| Crystal | Symmetry | System | Theory | Result |
|---|---|---|---|---|
| CaI<sub>3</sub>Tl | - | Hg<sub>Tl</sub> in a sheet, 1 in every 6 substituted | r²SCAN | computed widest band gap in the vicinity of the Fermi level 2.247 eV; computed energy of the lowest unoccupied state relative to the highest occupied state 0.554 eV |
| InTi<sub>2</sub>W | P4/mmm | neutral V<sub>Ti</sub>, 32-atom host supercell | GGA-PBEsol | average DOS within approximately ±0.4 eV of the Fermi level 0.727 states/eV per atom |